Calculated properties

(101)-oriented alpha-cristobalite SiO2 with 4.9 Q3 Si-OH surface sites per nm², band of the O-H stretch of weakly hydrogen-bonded OH bonded to Si (the lower in wavenumber of 2 such; one mode per cell) at the reacting site after the step O-Ru(C5H5)* + H2O + H2O → O-Ru(OH)* + CpH + H2O (earlier: RuCp2 binds at O-H and loses Cp as CpH), cell area 1.6 nm² | r2SCAN+rVV10 (remark: such values missed their lab check in r2SCAN+rVV10; the product may have lower forms) | harmonic wavenumber: 3702 cm-1 | harmonic wavenumber with D in place of H: 2697 cm-1